DFT results

hydroxylated (101) face of α-cristobalite (SiO$_{2}$) bearing 4.9 Q³ silanols per nm², etch step (*O)Si(OH)3 + H3PO4(g) → *OH + Si(OH)3(OPO(OH)2)(g) (H3PO4 breaking the last Si-O back bond; once the site has reacted with 2 H2O), cell area 1.63 nm² by r2SCAN+rVV10 -> O–H distance of the newly created bond at the product geometry 0.97 Å